Calculated properties

[r2SCAN+rVV10] KAg2SbS4 (I-42m), (301)-oriented surface (remark: perhaps lowered by a distortion): surface energy = 0.38 J/m^2
[HSE] Na2HgSnSe4 (I-4), carriers: electrons: min[E_CB2(k) − E_CB1(k)] for k near the CBM (HSE06) = 1.82 eV, minimum vertical separation between the two lowest conduction bands near the CBM (HSE06, up to 5 eV) = 1.82 eV
[r²SCAN] Cu2ZnSiTe2Se2 (C2), (100)-oriented surface: ionization potential = 4.73 eV
[HSE06, with a core hole] Ti9SnO20 (I-4), element: O: largest O 1s core-level shift between sites in HSE06 = 0.19 eV